Relaxed structures from a DFT study of Sb on Si's site next to Te on Si's site in Si (Fd-3m)

They can include metastable forms and reference structures, such as a clean host or a free molecule. Learned potentials proposed many of the starting structures, and made any amorphous part.

A periodic cell (SbSi214Te, net moment 1 μB), relaxed in HSE06:
216
Lattice="16.3327 0 0 0 0 16.3327 0 -16.3327 0" pbc="T T T"
Si 0.682 -15.649 0.683
Si 6.13 -15.649 0.686
Si 11.563 -15.648 0.688
Si 3.405 -12.93 0.684
Si 8.847 -12.928 0.68
Si 14.287 -12.925 0.688
Si 0.682 -10.188 0.7
Si 6.125 -10.208 0.68
Si 11.567 -10.208 0.68
Si 3.405 -7.488 0.678
Si 8.847 -7.486 0.68
Si 14.288 -7.491 0.686
Si 0.681 -4.767 0.682
Si 6.126 -4.766 0.678
Si 11.569 -4.767 0.684
Si 3.406 -2.042 0.682
Si 8.827 -2.044 0.7
Si 14.287 -2.043 0.683
Si 4.768 -14.288 2.041
Si 10.206 -14.286 2.045
Si 15.651 -14.288 2.041
Si 2.042 -11.566 2.04
Si 7.486 -11.568 2.041
Si 12.925 -11.567 2.045
Si 4.765 -8.848 2.041
Si 10.207 -8.847 2.041
Si 15.649 -8.843 2.046
Si 2.043 -6.129 2.038
Si 7.487 -6.126 2.041
Si 12.927 -6.129 2.041
Si 4.768 -3.404 2.038
Si 10.204 -3.404 2.04
Si 15.651 -3.405 2.038
Si 2.044 -0.679 2.038
Si 7.481 -0.678 2.046
Si 12.927 -0.679 2.041
Si 3.409 -15.652 3.395
Si 14.289 -15.651 3.399
Si 8.842 -15.649 3.397
Si 0.679 -12.921 3.395
Si 6.126 -12.929 3.402
Si 11.567 -12.928 3.406
Si 3.405 -10.21 3.401
Si 8.847 -10.208 3.402
Si 14.288 -10.203 3.397
Si 0.684 -7.496 3.392
Si 6.126 -7.488 3.401
Si 11.568 -7.487 3.402
Si 3.408 -4.769 3.394
Si 8.849 -4.766 3.401
Si 14.291 -4.77 3.395
Si 0.684 -2.045 3.394
Si 6.135 -2.045 3.392
Si 11.56 -2.04 3.395
Si 2.049 -14.279 4.744
Si 15.652 -6.149 4.739
Si 2.047 -3.408 4.749
Si 12.918 -3.41 4.744
Si 4.788 -0.68 4.739
Si 7.487 -14.288 4.759
Si 12.93 -14.292 4.764
Si 4.765 -11.568 4.762
Si 10.207 -11.568 4.766
Si 15.651 -11.557 4.753
Si 2.043 -8.851 4.759
Si 7.487 -8.848 4.763
Si 12.927 -8.848 4.759
Si 4.766 -6.127 4.761
Si 10.207 -6.127 4.762
Si 7.49 -3.404 4.759
Si 10.196 -0.679 4.753
Si 15.655 -0.683 4.753
Si 6.132 -15.652 6.118
Si 0.698 -15.648 6.093
Si 11.553 -15.649 6.112
Si 3.404 -12.93 6.123
Si 8.843 -12.93 6.122
Si 14.287 -12.915 6.112
Si 0.681 -10.206 6.121
Si 6.126 -10.21 6.122
Si 11.569 -10.204 6.122
Si 3.408 -7.494 6.119
Si 8.849 -7.488 6.122
Si 14.291 -7.494 6.118
Si 0.697 -4.809 6.079
Si 6.133 -4.769 6.119
Si 11.568 -4.765 6.123
Si 3.448 -2.059 6.079
Si 14.287 -2.059 6.093
Si 8.845 -2.042 6.121
Si 15.689 -14.26 7.441
Si 15.611 -3.505 7.383
Si 12.899 -0.717 7.441
Si 2.144 -0.639 7.383
Si 4.783 -14.279 7.478
Si 10.201 -14.285 7.487
Si 2.045 -11.564 7.482
Si 7.488 -11.566 7.485
Si 12.923 -11.563 7.487
Si 4.768 -8.851 7.484
Si 15.651 -8.85 7.483
Si 10.204 -8.849 7.485
Si 2.047 -6.14 7.481
Si 7.49 -6.129 7.484
Si 12.918 -6.144 7.478
Si 4.779 -3.408 7.481
Si 10.203 -3.406 7.482
Si 7.489 -0.679 7.483
Si 14.077 -15.438 8.637
Si 3.434 -15.648 8.829
Si 8.844 -15.648 8.846
Si 0.679 -12.913 8.848
Si 6.132 -12.921 8.848
Si 11.504 -12.865 8.842
Si 3.406 -10.206 8.846
Si 8.827 -10.188 8.845
Si 14.287 -10.205 8.846
Si 0.684 -7.495 8.844
Si 6.135 -7.496 8.844
Si 11.56 -7.493 8.848
Si 3.448 -4.809 8.83
Si 8.845 -4.767 8.846
Si 14.287 -4.796 8.83
Si 6.134 -2.045 8.844
Si 11.552 -2.041 8.848
Sb 0.614 -1.975 8.913
Si 2.086 -14.26 10.171
Si 7.486 -14.288 10.209
Si 12.844 -14.205 10.202
Si 4.774 -11.557 10.209
Si 15.645 -11.561 10.215
Si 10.168 -11.529 10.217
Si 2.044 -8.85 10.209
Si 7.481 -8.843 10.211
Si 12.927 -8.847 10.209
Si 4.788 -6.149 10.208
Si 10.196 -6.135 10.209
Si 15.655 -6.136 10.205
Si 2.144 -3.505 10.249
Si 7.489 -3.405 10.209
Si 12.899 -3.447 10.171
Si 4.774 -0.683 10.205
Si 10.199 -0.674 10.215
Te 15.066 -0.095 10.794
Si 6.128 -15.651 11.571
Si 11.563 -15.648 11.573
Si 3.415 -12.915 11.573
Si 8.839 -12.925 11.573
Si 14.286 -12.924 11.573
Si 0.682 -10.205 11.573
Si 6.13 -10.203 11.572
Si 11.563 -10.2 11.573
Si 3.409 -7.494 11.569
Si 8.842 -7.491 11.572
Si 14.289 -7.489 11.57
Si 0.698 -4.796 11.573
Si 6.132 -4.77 11.569
Si 11.553 -4.776 11.573
Si 3.434 -2.059 11.573
Si 8.844 -2.043 11.573
Si 0.89 -15.438 11.783
Si 14.077 -2.251 11.783
Si 4.764 -14.292 12.929
Si 10.2 -14.289 12.932
Si 2.041 -11.563 12.937
Si 7.482 -11.567 12.935
Si 12.928 -11.561 12.932
Si 4.768 -8.848 12.933
Si 10.206 -8.844 12.935
Si 15.651 -8.847 12.933
Si 2.049 -6.144 12.942
Si 7.487 -6.129 12.933
Si 12.93 -6.125 12.929
Si 4.783 -3.41 12.942
Si 10.201 -3.402 12.937
Si 7.486 -0.679 12.933
Si 15.658 -14.205 13.016
Si 15.689 -3.447 12.961
Si 2.086 -0.717 12.961
Si 12.844 -0.686 13.016
Si 3.415 -15.649 14.307
Si 8.839 -15.648 14.297
Si 14.286 -15.648 14.297
Si 6.121 -12.928 14.293
Si 11.571 -12.932 14.289
Si 3.405 -10.204 14.291
Si 8.847 -10.208 14.293
Si 14.287 -10.2 14.297
Si 0.679 -7.493 14.3
Si 6.126 -7.487 14.292
Si 11.567 -7.483 14.293
Si 3.404 -4.765 14.292
Si 8.843 -4.767 14.291
Si 14.287 -4.776 14.307
Si 0.679 -2.041 14.308
Si 6.132 -2.04 14.3
Si 0.685 -12.865 14.356
Si 11.504 -2.046 14.356
Si 2.041 -14.285 15.658
Si 7.482 -14.286 15.654
Si 12.928 -14.289 15.66
Si 4.761 -11.568 15.653
Si 10.209 -11.57 15.651
Si 15.643 -11.529 15.692
Si 2.042 -8.849 15.656
Si 7.486 -8.847 15.653
Si 12.925 -8.844 15.654
Si 4.765 -6.127 15.653
Si 10.207 -6.122 15.653
Si 15.651 -6.135 15.664
Si 2.045 -3.406 15.657
Si 7.488 -3.404 15.656
Si 12.923 -3.402 15.658
Si 4.774 -0.679 15.664
Si 10.168 -0.672 15.692
Si 15.645 -0.674 15.66

A periodic cell (SbSi214Te, charge +2, net moment 1 μB), relaxed in HSE06:
216
Lattice="16.3327 0 0 0 0 16.3327 0 -16.3327 0" pbc="T T T"
Si 0.683 -15.646 0.684
Si 6.132 -15.648 0.684
Si 11.564 -15.648 0.685
Si 3.407 -12.926 0.683
Si 8.847 -12.927 0.68
Si 14.287 -12.925 0.685
Si 0.683 -10.196 0.692
Si 6.127 -10.208 0.68
Si 11.566 -10.208 0.68
Si 3.407 -7.489 0.678
Si 8.847 -7.488 0.68
Si 14.287 -7.493 0.684
Si 0.682 -4.769 0.681
Si 6.128 -4.768 0.678
Si 11.565 -4.768 0.683
Si 3.408 -2.042 0.681
Si 8.835 -2.044 0.692
Si 14.286 -2.043 0.684
Si 4.769 -14.286 2.039
Si 10.206 -14.286 2.042
Si 15.652 -14.286 2.039
Si 2.045 -11.565 2.039
Si 7.487 -11.567 2.04
Si 12.925 -11.567 2.042
Si 4.767 -8.848 2.04
Si 10.207 -8.848 2.04
Si 15.649 -8.848 2.04
Si 2.045 -6.13 2.035
Si 7.487 -6.127 2.04
Si 12.925 -6.13 2.039
Si 4.77 -3.406 2.035
Si 10.204 -3.406 2.039
Si 15.65 -3.408 2.034
Si 2.047 -0.678 2.034
Si 7.488 -0.677 2.04
Si 12.926 -0.68 2.039
Si 3.409 -15.652 3.392
Si 8.843 -15.648 3.395
Si 14.285 -15.645 3.394
Si 0.678 -12.921 3.393
Si 6.127 -12.928 3.4
Si 11.564 -12.925 3.401
Si 3.407 -10.209 3.399
Si 8.847 -10.208 3.4
Si 14.287 -10.203 3.395
Si 0.688 -7.503 3.385
Si 6.128 -7.489 3.399
Si 11.567 -7.488 3.4
Si 3.413 -4.774 3.389
Si 8.849 -4.768 3.399
Si 14.291 -4.77 3.392
Si 0.684 -2.045 3.383
Si 6.142 -2.049 3.385
Si 11.56 -2.039 3.393
Si 2.055 -14.274 4.743
Si 15.653 -11.555 4.75
Si 15.645 -6.16 4.728
Si 2.046 -3.407 4.734
Si 12.914 -3.416 4.743
Si 4.799 -0.673 4.728
Si 15.655 -0.683 4.735
Si 7.489 -14.286 4.758
Si 12.927 -14.287 4.757
Si 4.769 -11.567 4.759
Si 10.206 -11.567 4.762
Si 2.045 -8.853 4.757
Si 7.487 -8.848 4.76
Si 12.925 -8.849 4.758
Si 4.768 -6.129 4.759
Si 10.206 -6.129 4.759
Si 7.492 -3.406 4.757
Si 10.195 -0.681 4.75
Si 6.135 -15.652 6.118
Si 0.664 -15.628 6.082
Si 11.543 -15.641 6.101
Si 3.406 -12.924 6.121
Si 8.844 -12.926 6.12
Si 14.281 -12.904 6.101
Si 0.682 -10.207 6.119
Si 6.128 -10.209 6.12
Si 11.565 -10.205 6.12
Si 3.413 -7.498 6.114
Si 8.849 -7.489 6.12
Si 14.291 -7.496 6.118
Si 0.715 -4.829 6.059
Si 6.138 -4.774 6.114
Si 11.563 -4.767 6.121
Si 3.468 -2.075 6.059
Si 8.846 -2.042 6.119
Si 14.267 -2.025 6.082
Si 15.534 -3.576 7.312
Si 2.215 -0.562 7.312
Si 4.785 -14.274 7.472
Si 10.199 -14.283 7.485
Si 15.67 -14.242 7.45
Si 2.047 -11.562 7.48
Si 7.488 -11.565 7.482
Si 12.922 -11.559 7.485
Si 4.77 -8.853 7.482
Si 15.65 -8.854 7.48
Si 10.204 -8.849 7.482
Si 2.046 -6.154 7.481
Si 7.492 -6.13 7.482
Si 12.914 -6.145 7.472
Si 4.793 -3.407 7.481
Si 10.201 -3.408 7.48
Si 7.493 -0.678 7.48
Si 12.881 -0.698 7.45
Si 14.115 -15.475 8.693
Si 8.843 -15.646 8.845
Si 0.678 -12.904 8.85
Si 6.134 -12.921 8.849
Si 11.518 -12.879 8.842
Si 3.408 -10.207 8.846
Si 8.835 -10.196 8.844
Si 14.286 -10.204 8.845
Si 0.684 -7.505 8.843
Si 6.142 -7.503 8.839
Si 11.56 -7.495 8.849
Si 3.468 -4.829 8.813
Si 8.846 -4.769 8.846
Te 0.758 -2.119 8.769
Si 6.145 -2.045 8.843
Si 11.544 -2.038 8.85
Si 3.445 -15.628 8.863
Si 14.267 -4.806 8.863
Si 7.488 -14.286 10.208
Si 2.077 -14.242 10.19
Si 12.859 -14.22 10.217
Si 4.777 -11.555 10.207
Si 15.647 -11.553 10.213
Si 10.179 -11.539 10.216
Si 2.047 -8.854 10.21
Si 7.488 -8.848 10.211
Si 12.926 -8.849 10.208
Si 4.799 -6.16 10.215
Si 15.655 -6.152 10.204
Si 10.195 -6.138 10.207
Si 7.493 -3.408 10.21
Si 12.881 -3.437 10.19
Si 4.792 -0.683 10.204
Si 10.193 -0.675 10.213
Si 2.215 -3.576 10.326
Sb 15.325 -0.353 10.535
Si 11.556 -15.652 11.569
Si 6.133 -15.645 11.575
Si 3.426 -12.904 11.579
Si 8.843 -12.925 11.573
Si 14.291 -12.916 11.569
Si 0.683 -10.204 11.574
Si 6.132 -10.203 11.573
Si 11.564 -10.203 11.573
Si 3.409 -7.496 11.569
Si 8.843 -7.493 11.573
Si 14.285 -7.494 11.575
Si 0.664 -4.806 11.593
Si 6.135 -4.77 11.569
Si 11.543 -4.787 11.579
Si 3.445 -2.025 11.593
Si 8.843 -2.043 11.574
Si 0.835 -15.475 11.745
Si 14.115 -2.195 11.745
Si 4.77 -14.287 12.933
Si 10.202 -14.287 12.934
Si 2.042 -11.559 12.938
Si 7.486 -11.567 12.935
Si 12.926 -11.563 12.934
Si 4.769 -8.849 12.935
Si 10.206 -8.846 12.935
Si 15.652 -8.849 12.934
Si 2.055 -6.145 12.946
Si 7.489 -6.13 12.935
Si 12.927 -6.131 12.933
Si 4.785 -3.416 12.946
Si 10.199 -3.403 12.938
Si 7.488 -0.679 12.934
Si 15.643 -14.22 13.001
Si 15.67 -3.437 12.979
Si 2.077 -0.698 12.978
Si 12.859 -0.671 13.001
Si 14.291 -15.652 14.304
Si 3.426 -15.641 14.316
Si 8.843 -15.648 14.296
Si 0.685 -12.879 14.342
Si 6.126 -12.925 14.296
Si 11.568 -12.929 14.292
Si 3.407 -10.205 14.295
Si 8.847 -10.208 14.294
Si 14.287 -10.203 14.296
Si 0.678 -7.495 14.3
Si 6.127 -7.488 14.292
Si 11.564 -7.487 14.296
Si 3.406 -4.767 14.297
Si 8.844 -4.768 14.295
Si 14.281 -4.787 14.317
Si 0.678 -2.038 14.316
Si 6.134 -2.039 14.3
Si 11.518 -2.046 14.342
Si 2.042 -14.283 15.661
Si 7.486 -14.286 15.654
Si 12.926 -14.287 15.657
Si 4.765 -11.567 15.654
Si 10.208 -11.568 15.652
Si 15.644 -11.539 15.681
Si 2.045 -8.849 15.656
Si 7.487 -8.848 15.653
Si 12.925 -8.846 15.654
Si 4.769 -6.129 15.653
Si 10.206 -6.125 15.654
Si 15.653 -6.138 15.665
Si 2.047 -3.408 15.659
Si 7.488 -3.406 15.656
Si 12.922 -3.403 15.661
Si 4.777 -0.681 15.665
Si 10.179 -0.672 15.681
Si 15.647 -0.675 15.667

A periodic cell (SbSi214Te, charge +3), relaxed in HSE06:
216
Lattice="16.3327 0 0 0 0 16.3327 0 -16.3327 0" pbc="T T T"
Si 0.682 -15.644 0.686
Si 6.132 -15.646 0.686
Si 11.564 -15.648 0.683
Si 3.408 -12.922 0.684
Si 8.846 -12.926 0.681
Si 14.287 -12.925 0.683
Si 0.682 -10.202 0.686
Si 6.126 -10.206 0.682
Si 11.565 -10.207 0.681
Si 3.406 -7.487 0.683
Si 8.845 -7.487 0.682
Si 14.285 -7.493 0.686
Si 0.68 -4.769 0.684
Si 6.126 -4.767 0.683
Si 11.562 -4.769 0.684
Si 3.408 -2.041 0.684
Si 8.841 -2.043 0.686
Si 14.284 -2.043 0.686
Si 4.77 -14.283 2.039
Si 10.205 -14.286 2.04
Si 15.651 -14.284 2.039
Si 2.046 -11.561 2.038
Si 7.486 -11.566 2.041
Si 12.925 -11.566 2.04
Si 4.766 -8.846 2.042
Si 10.205 -8.847 2.041
Si 15.648 -8.849 2.038
Si 2.043 -6.128 2.039
Si 7.485 -6.127 2.042
Si 12.922 -6.131 2.039
Si 4.767 -3.404 2.039
Si 10.2 -3.407 2.038
Si 15.648 -3.408 2.035
Si 2.047 -0.676 2.035
Si 7.489 -0.676 2.038
Si 12.923 -0.679 2.039
Si 3.407 -15.647 3.39
Si 8.841 -15.646 3.394
Si 14.281 -15.642 3.39
Si 0.676 -12.915 3.389
Si 6.126 -12.924 3.401
Si 11.563 -12.923 3.397
Si 3.406 -10.205 3.401
Si 8.845 -10.206 3.401
Si 14.285 -10.202 3.394
Si 0.686 -7.499 3.389
Si 6.126 -7.487 3.401
Si 11.564 -7.487 3.401
Si 3.411 -4.771 3.395
Si 8.844 -4.767 3.401
Si 14.287 -4.768 3.39
Si 0.682 -2.042 3.38
Si 6.138 -2.047 3.389
Si 11.554 -2.037 3.389
Si 2.058 -14.263 4.737
Si 15.653 -11.551 4.748
Si 15.636 -6.155 4.733
Si 2.04 -3.4 4.736
Si 12.903 -3.419 4.737
Si 4.794 -0.664 4.733
Si 10.191 -0.681 4.748
Si 15.653 -0.681 4.729
Si 7.488 -14.283 4.757
Si 12.924 -14.285 4.754
Si 4.768 -11.562 4.758
Si 10.205 -11.566 4.76
Si 2.043 -8.848 4.76
Si 7.485 -8.846 4.761
Si 12.922 -8.849 4.757
Si 4.766 -6.127 4.761
Si 10.201 -6.129 4.758
Si 7.488 -3.404 4.76
Si 0.651 -15.61 6.069
Si 6.137 -15.647 6.12
Si 11.538 -15.637 6.095
Si 3.406 -12.917 6.121
Si 8.843 -12.922 6.119
Si 14.276 -12.898 6.095
Si 0.68 -10.204 6.119
Si 6.126 -10.205 6.121
Si 11.562 -10.204 6.119
Si 3.411 -7.493 6.116
Si 8.844 -7.487 6.121
Si 14.287 -7.497 6.12
Si 0.711 -4.82 6.068
Si 6.132 -4.771 6.116
Si 11.556 -4.767 6.121
Si 3.459 -2.072 6.068
Si 8.843 -2.041 6.119
Si 14.249 -2.012 6.069
Si 15.479 -3.585 7.303
Si 2.224 -0.507 7.303
Si 15.668 -14.227 7.449
Si 12.866 -0.696 7.449
Si 4.79 -14.263 7.469
Si 10.196 -14.284 7.482
Si 2.048 -11.555 7.479
Si 7.489 -11.561 7.481
Si 12.924 -11.557 7.482
Si 15.648 -8.853 7.48
Si 4.767 -8.848 7.484
Si 10.2 -8.849 7.481
Si 2.04 -6.152 7.487
Si 12.903 -6.151 7.469
Si 7.488 -6.128 7.484
Si 4.791 -3.4 7.487
Si 10.194 -3.409 7.479
Si 7.492 -0.676 7.48
Si 14.13 -15.491 8.687
Si 8.841 -15.644 8.845
Si 0.678 -12.895 8.849
Si 11.536 -12.897 8.834
Si 3.408 -10.204 8.847
Si 8.841 -10.202 8.845
Si 14.284 -10.202 8.845
Si 0.682 -7.508 8.845
Si 6.138 -7.499 8.841
Si 3.459 -4.82 8.816
Si 8.843 -4.769 8.847
Te 0.775 -2.136 8.752
Si 6.147 -2.042 8.845
Si 11.534 -2.039 8.849
Si 3.458 -15.61 8.876
Si 6.138 -12.915 8.851
Si 11.554 -7.498 8.851
Si 14.249 -4.819 8.876
Si 7.488 -14.284 10.209
Si 2.078 -14.227 10.191
Si 12.874 -14.235 10.232
Si 4.779 -11.551 10.206
Si 10.192 -11.552 10.214
Si 15.648 -11.548 10.212
Si 2.047 -8.853 10.212
Si 7.489 -8.849 10.211
Si 12.923 -8.849 10.209
Si 4.794 -6.155 10.224
Si 15.653 -6.159 10.207
Si 10.191 -6.14 10.206
Si 7.492 -3.408 10.212
Si 12.866 -3.439 10.191
Si 4.798 -0.681 10.207
Si 10.187 -0.676 10.212
Si 2.224 -3.584 10.381
Sb 15.487 -0.515 10.372
Si 11.546 -15.651 11.569
Si 6.137 -15.642 11.579
Si 3.432 -12.898 11.584
Si 8.844 -12.925 11.572
Si 14.291 -12.907 11.569
Si 0.682 -10.202 11.576
Si 6.132 -10.202 11.575
Si 11.564 -10.205 11.572
Si 3.407 -7.497 11.573
Si 8.841 -7.493 11.575
Si 14.281 -7.497 11.579
Si 0.651 -4.819 11.611
Si 6.137 -4.768 11.573
Si 11.538 -4.793 11.584
Si 3.458 -2.012 11.611
Si 8.841 -2.043 11.576
Si 0.84 -15.491 11.73
Si 14.13 -2.201 11.73
Si 4.773 -14.285 12.936
Si 10.2 -14.283 12.938
Si 2.045 -11.557 12.936
Si 7.487 -11.566 12.935
Si 12.922 -11.561 12.938
Si 4.77 -8.849 12.937
Si 10.205 -8.848 12.935
Si 15.651 -8.849 12.937
Si 7.488 -6.131 12.937
Si 12.924 -6.134 12.936
Si 10.196 -3.405 12.936
Si 7.488 -0.679 12.937
Si 15.628 -14.235 12.985
Si 2.058 -6.151 12.957
Si 4.79 -3.419 12.957
Si 15.668 -3.439 12.993
Si 2.078 -0.696 12.993
Si 12.874 -0.656 12.985
Si 14.291 -15.651 14.314
Si 3.432 -15.637 14.322
Si 8.844 -15.648 14.296
Si 0.693 -12.897 14.323
Si 6.13 -12.923 14.297
Si 11.566 -12.926 14.294
Si 3.408 -10.204 14.298
Si 8.846 -10.207 14.295
Si 14.287 -10.205 14.296
Si 0.676 -7.498 14.306
Si 6.126 -7.487 14.296
Si 11.562 -7.491 14.297
Si 3.406 -4.767 14.303
Si 8.843 -4.769 14.298
Si 14.276 -4.793 14.322
Si 11.536 -2.054 14.323
Si 0.678 -2.039 14.325
Si 6.138 -2.037 14.306
Si 2.045 -14.284 15.664
Si 7.487 -14.286 15.655
Si 12.922 -14.283 15.659
Si 4.767 -11.566 15.655
Si 10.205 -11.566 15.654
Si 15.646 -11.552 15.668
Si 2.046 -8.849 15.659
Si 7.486 -8.847 15.655
Si 12.925 -8.848 15.655
Si 4.769 -6.129 15.659
Si 10.205 -6.128 15.655
Si 15.653 -6.14 15.669
Si 2.048 -3.409 15.665
Si 7.489 -3.407 15.659
Si 12.924 -3.405 15.664
Si 4.779 -0.681 15.669
Si 10.192 -0.674 15.668
Si 15.648 -0.676 15.673

A periodic cell (SbSi214Te, charge +2, net moment 1 μB), relaxed in HSE06:
216
Lattice="16.3327 0 0 0 0 16.3327 0 -16.3327 0" pbc="T T T"
Si 0.678 -15.642 0.692
Si 6.125 -15.644 0.687
Si 11.559 -15.644 0.691
Si 3.403 -12.92 0.687
Si 8.841 -12.922 0.686
Si 14.283 -12.919 0.691
Si 0.679 -10.202 0.686
Si 6.122 -10.202 0.686
Si 11.562 -10.202 0.686
Si 3.403 -7.483 0.684
Si 8.841 -7.482 0.686
Si 14.283 -7.485 0.687
Si 0.677 -4.764 0.687
Si 6.122 -4.764 0.684
Si 11.559 -4.764 0.687
Si 3.403 -2.038 0.687
Si 8.841 -2.04 0.686
Si 14.281 -2.039 0.692
Si 4.763 -14.282 2.043
Si 10.201 -14.282 2.047
Si 15.647 -14.281 2.045
Si 2.041 -11.557 2.041
Si 7.481 -11.562 2.046
Si 12.921 -11.561 2.047
Si 15.645 -8.854 2.034
Si 4.762 -8.842 2.046
Si 10.201 -8.842 2.046
Si 2.041 -6.125 2.041
Si 7.481 -6.123 2.046
Si 12.921 -6.124 2.043
Si 4.764 -3.402 2.041
Si 10.197 -3.402 2.041
Si 15.646 -3.403 2.042
Si 2.043 -0.674 2.042
Si 7.493 -0.673 2.034
Si 12.92 -0.675 2.045
Si 3.406 -15.647 3.397
Si 8.84 -15.644 3.402
Si 14.281 -15.642 3.4
Si 0.675 -12.912 3.393
Si 6.123 -12.924 3.404
Si 11.56 -12.921 3.405
Si 3.403 -10.204 3.405
Si 8.841 -10.202 3.405
Si 14.283 -10.201 3.402
Si 0.684 -7.511 3.377
Si 6.121 -7.482 3.406
Si 11.564 -7.483 3.404
Si 3.402 -4.763 3.401
Si 8.843 -4.764 3.405
Si 14.286 -4.767 3.397
Si 0.681 -2.042 3.391
Si 6.15 -2.045 3.377
Si 11.551 -2.036 3.393
Si 2.048 -14.263 4.742
Si 15.643 -6.171 4.716
Si 12.902 -3.409 4.742
Si 4.811 -0.671 4.716
Si 15.651 -0.679 4.742
Si 7.484 -14.282 4.764
Si 12.923 -14.283 4.762
Si 4.764 -11.563 4.763
Si 10.201 -11.562 4.766
Si 15.65 -11.555 4.758
Si 2.041 -8.847 4.763
Si 7.481 -8.842 4.765
Si 12.921 -8.845 4.764
Si 4.76 -6.121 4.767
Si 10.202 -6.125 4.763
Si 2.037 -3.398 4.754
Si 7.486 -3.402 4.763
Si 10.194 -0.678 4.758
Si 0.659 -15.612 6.08
Si 6.13 -15.647 6.121
Si 11.544 -15.634 6.112
Si 3.402 -12.919 6.125
Si 8.84 -12.92 6.124
Si 14.273 -12.904 6.112
Si 0.677 -10.201 6.124
Si 6.122 -10.204 6.124
Si 11.559 -10.2 6.124
Si 3.402 -7.487 6.125
Si 8.843 -7.483 6.124
Si 14.286 -7.49 6.121
Si 0.685 -4.83 6.058
Si 6.126 -4.763 6.125
Si 11.559 -4.762 6.125
Si 3.469 -2.046 6.058
Si 8.84 -2.038 6.124
Si 14.252 -2.019 6.08
Si 15.494 -3.575 7.313
Si 2.214 -0.522 7.313
Si 4.785 -14.263 7.479
Si 10.193 -14.28 7.49
Si 15.664 -14.244 7.466
Si 2.044 -11.556 7.483
Si 7.486 -11.557 7.486
Si 12.919 -11.554 7.49
Si 4.764 -8.847 7.486
Si 10.196 -8.846 7.486
Si 15.646 -8.846 7.484
Si 2.037 -6.134 7.49
Si 7.486 -6.125 7.486
Si 12.902 -6.146 7.479
Si 4.773 -3.398 7.49
Si 10.195 -3.404 7.483
Si 7.485 -0.674 7.484
Si 12.883 -0.692 7.466
Sb 1.003 -2.364 8.524
Si 14.114 -15.474 8.733
Si 8.835 -15.642 8.849
Si 11.529 -12.89 8.844
Si 8.841 -10.202 8.848
Si 14.281 -10.196 8.849
Si 0.681 -7.497 8.846
Si 6.15 -7.511 8.843
Si 3.469 -4.83 8.842
Si 6.136 -2.042 8.846
Si 3.447 -15.612 8.868
Si 0.673 -12.897 8.854
Si 6.134 -12.912 8.852
Si 3.403 -10.201 8.85
Si 11.551 -7.495 8.852
Si 8.84 -4.764 8.85
Si 14.252 -4.808 8.868
Si 11.537 -2.034 8.854
Si 7.482 -14.281 10.213
Si 2.061 -14.244 10.195
Si 12.86 -14.221 10.246
Si 4.769 -11.555 10.209
Si 10.186 -11.547 10.219
Si 15.644 -11.544 10.216
Si 7.493 -8.854 10.215
Si 2.043 -8.846 10.214
Si 12.92 -8.843 10.213
Si 4.811 -6.171 10.217
Si 10.194 -6.129 10.209
Si 15.651 -6.146 10.209
Si 7.485 -3.403 10.214
Si 12.883 -3.422 10.195
Si 4.785 -0.679 10.209
Si 10.184 -0.672 10.216
Te 15.57 -0.598 10.289
Si 2.214 -3.575 10.366
Si 6.127 -15.642 11.578
Si 11.535 -15.643 11.578
Si 3.415 -12.904 11.587
Si 8.836 -12.919 11.576
Si 14.282 -12.896 11.578
Si 0.678 -10.196 11.578
Si 6.125 -10.201 11.576
Si 11.559 -10.197 11.576
Si 3.406 -7.49 11.573
Si 8.84 -7.485 11.576
Si 14.281 -7.488 11.578
Si 0.659 -4.808 11.608
Si 6.13 -4.767 11.573
Si 11.544 -4.775 11.587
Si 3.447 -2.019 11.608
Si 8.835 -2.039 11.578
Si 0.795 -15.474 11.746
Si 14.114 -2.155 11.746
Si 4.765 -14.283 12.937
Si 10.191 -14.276 12.945
Si 2.037 -11.554 12.941
Si 7.48 -11.561 12.939
Si 12.915 -11.551 12.945
Si 4.763 -8.845 12.939
Si 10.2 -8.84 12.939
Si 15.647 -8.843 12.939
Si 7.484 -6.124 12.939
Si 12.922 -6.126 12.937
Si 10.193 -3.398 12.941
Si 7.482 -0.675 12.939
Si 15.614 -14.221 13
Si 2.048 -6.146 12.957
Si 4.785 -3.408 12.957
Si 15.664 -3.422 12.976
Si 2.061 -0.692 12.976
Si 12.86 -0.642 13
Si 3.415 -15.634 14.316
Si 8.836 -15.644 14.301
Si 14.282 -15.643 14.324
Si 0.683 -12.89 14.33
Si 6.122 -12.921 14.3
Si 11.56 -12.921 14.3
Si 3.403 -10.2 14.3
Si 8.841 -10.202 14.298
Si 14.283 -10.197 14.301
Si 0.675 -7.495 14.308
Si 6.123 -7.483 14.296
Si 11.56 -7.483 14.3
Si 3.402 -4.762 14.301
Si 8.84 -4.764 14.3
Si 14.273 -4.775 14.316
Si 0.673 -2.034 14.323
Si 6.134 -2.036 14.308
Si 11.529 -2.044 14.33
Si 2.037 -14.28 15.667
Si 7.48 -14.282 15.659
Si 12.915 -14.276 15.669
Si 4.761 -11.562 15.658
Si 10.2 -11.561 15.66
Si 15.64 -11.547 15.673
Si 2.041 -8.846 15.663
Si 7.481 -8.842 15.658
Si 12.921 -8.84 15.659
Si 4.764 -6.125 15.657
Si 10.201 -6.122 15.658
Si 15.65 -6.129 15.665
Si 2.044 -3.404 15.665
Si 7.486 -3.402 15.663
Si 12.919 -3.398 15.667
Si 4.769 -0.678 15.665
Si 10.186 -0.668 15.673
Si 15.644 -0.672 15.676
